* breaking of the Si-N bond in a cluster model of SiCN, Si(CH$_3$)(NH$_2$)$_2$-NHSiH$_3$, on reaction with H$_3$PO$_4$ in the aqueous phase, 3 further explicit waters, etchant at 1 mol/L, associative path: PBE0-D3(BJ)/SMD//B3LYP-D4 (remark: this method missed its lab check; probably overstates the barrier, as another protonated group would leave first; ωB97M-V's Si-N barriers are far below those from measured etch rates) Gibbs free energy barrier at 25 °C (largest rise from the reactants or any preceding minimum) 48.8 kJ/mol, log10 of the pseudo-first-order Eyring rate constant per bond in s⁻¹ at 25 °C and 1 mol/L etchant 4.2
* aqueous-phase reaction of H2O with SiH$_2$(OH)-SiH$_3$ (Si cluster model) that breaks the Si-Si bond, 3 further explicit waters, in pure water, direct path with no adduct: DLPNO-CCSD(T)/CBS//B3LYP-D4 plus ωB97M-V/SMD solvation (remark: this method missed its lab check) Gibbs free energy barrier at 25 °C (largest rise from the reactants or any preceding minimum) 114.3 kJ/mol, decadic logarithm of the Eyring–Polanyi rate per bond in s⁻¹ at 25 °C in neat water -7.2
* Si–Si bond cleavage in SiH(SiH$_3$)(OH)-SiH$_3$ (a cluster model of silicon) via acid hydrolysis with aqueous H$_3$O⁺, 3 further explicit waters, etchant at 1 mol/L, an alternative to the lowest path found, direct path with no adduct: PBE0-D3(BJ)/SMD//B3LYP-D4 (remark: this method missed its lab check; probably too high, as the hydronium must stay beside the bond) Gibbs free energy barrier at 25 °C (largest rise from the reactants or any preceding minimum) 154.0 kJ/mol
* the aqueous cleavage of the Si-N bond of Si(OH)3-NHSiH3 (a cluster model of silicon nitride) by water (helped by HF), 3 further explicit waters, etchant at 1 mol/L, associative path: ωB97M-V/SMD//B3LYP-D4 (remark: this method missed its lab check; ωB97M-V's Si-N barriers are far below those from measured etch rates) activation free energy at 25 °C (largest rise from the reactants or any earlier minimum, on or off the pathway) 58.8 kJ/mol, log10 of the pseudo-first-order Eyring rate constant per bond in s⁻¹ at 25 °C and 1 mol/L etchant 2.5, log_10 of the per-bond second-order Eyring rate constant (M⁻¹ s⁻¹) at 25 °C in the dilute limit 4.1
* H$_3$O⁺-assisted cleavage of the Si–N bond of Si(OH)$_3$-N(SiH$_3$)$_2$ (a Si3N4 model cluster) by HF in water, 3 further explicit waters, etchant at 1 mol/L, its parts already together, associative path: r²SCAN-D4/SMD//B3LYP-D4 (remark: this method missed its lab check; ωB97M-V's Si-N barriers are far below those from measured etch rates) Gibbs free energy barrier at 25 °C (largest rise from the reactants or any preceding minimum) 56.9 kJ/mol, log10(k$_{Eyring}$/s⁻¹) per bond at 25 °C with 1 mol/L pre-associated etchant 2.8
* Si–Si oxidation by HO$_2$⁻(aq) in silicon modeled as the SiH$_2$(OH)-Si(OH)$_3$ cluster, 3 further explicit waters, etchant at 1 mol/L, an alternative to the lowest path found, multistep oxidation: r²SCAN-D4/SMD//B3LYP-D4 (remark: this method missed its lab check) Gibbs free energy barrier at 25 °C (largest rise from the reactants or any preceding minimum) 33.4 kJ/mol
* Si–Si oxidation in SiH$_2$F–SiH$_3$ (Si cluster model) by CH3COOOH(aq), 3 further explicit waters, etchant at 1 mol/L, multistep oxidation: PBE0-D3(BJ)/SMD//B3LYP-D4 (remark: this method missed its lab check) Gibbs free energy barrier at 25 °C (largest rise from the reactants or any preceding minimum) 61.5 kJ/mol, log10 of the pseudo-first-order Eyring rate constant per bond in s⁻¹ at 25 °C and 1 mol/L etchant 2.0
* aqueous cleavage of the Ge-N bond of Ge(OH)3-NHGeH3 (a cluster model of germanium oxynitride) by HCl, 3 further explicit waters, etchant at 1 mol/L, its parts already together, associative path: r²SCAN-D4/SMD//B3LYP-D4 (remark: this method missed its lab check) Gibbs free energy barrier at 25 °C (largest rise from the reactants or any preceding minimum) 38.7 kJ/mol, log10(k$_{Eyring}$/s⁻¹) per bond at 25 °C with 1 mol/L pre-associated etchant 6.0
* Ga(OH)$_2$(H$_2$O)–AsH$_2$ + H2O (aqueous Ga–As cleavage, GaAs cluster model), 4 further explicit waters, in pure water, hydrolysis: LC-ωPBE-D3(BJ)/SMD//B3LYP-D4 (remark: this method missed its lab check; the metal has fewer neighbors than in many solids, so may react far more easily than its film; the metal may hold too few waters; ωB97M-V's barriers on metals are below measured ones) Gibbs free energy barrier at 25 °C (largest rise from the reactants or any preceding minimum) 66.6 kJ/mol, decadic logarithm of the Eyring–Polanyi rate per bond in s⁻¹ at 25 °C in neat water 1.1
* aqueous Si-O bond rupture in the Si(NH$_2$)$_2$(OH)-OSiH$_3$ cluster model of Si oxynitride with HF as the etching species, 3 further explicit waters, etchant at 1 mol/L, associative path: ωB97M-V/C-PCM//B3LYP-D4 (remark: this method missed its lab check; probably overstates the barrier, as another protonated group would leave first) Gibbs free energy barrier at 25 °C (largest rise from the reactants or any preceding minimum) 71.2 kJ/mol, log10 of the pseudo-first-order Eyring rate constant per bond in s⁻¹ at 25 °C and 1 mol/L etchant 0.3
* aqueous-phase reaction of H2O with Si(SiH$_3$)$_2$(OH)-SiH$_3$ (Si cluster model) that breaks the Si-Si bond, 3 further explicit waters, in pure water, an alternative to the lowest path found, direct path with no adduct: LC-ωPBE-D3(BJ)/SMD//B3LYP-D4 (remark: this method missed its lab check) Gibbs free energy barrier at 25 °C (largest rise from the reactants or any preceding minimum) 123.1 kJ/mol
* Si–Sn oxidation by H$_2$O$_2$(aq) in SiGeSn modeled as the SiH$_3$-SnH$_3$ cluster, 3 further explicit waters, etchant at 1 mol/L, an alternative to the lowest path found, multistep oxidation: ωB97M-V/C-PCM//B3LYP-D4 (remark: this method missed its lab check) Gibbs free energy barrier at 25 °C (largest rise from the reactants or any preceding minimum) 130.7 kJ/mol